Compound & Case & Theory & Position of the reacted slab's lowest empty electronic state relative to E$_{vac}$ after release of any product gas [eV] \\
\hline
α-cristobalite SiO2(101) with 4.9 single silanols per nm² & reaction O-Zr(C5H5)(OH)2* + H2O → O-Zr(OH)3* + CpH (co-reactant's ligand exchange; following O-H* + ZrCp(NMe2)3 → O-Zr(C5H5)(NMe2)2* + HNMe2 and then O-Zr(C5H5)(NMe2)2* + H2O → O-Zr(C5H5)(NMe2)(OH)* + HNMe2 and then O-Zr(C5H5)(NMe2)(OH)* + H2O → O-Zr(C5H5)(OH)2* + HNMe2; the grafted Zr is bonded to one O of the surface), 1.63 nm² cell & HSE06-D3(BJ)//r2SCAN+rVV10 & -1.43 \\